{"formula": "tetragonal CuSb₂Sc", "sg": "P4/nmm", "xc": "r2SCAN", "ρ [g/cc]": 6.97}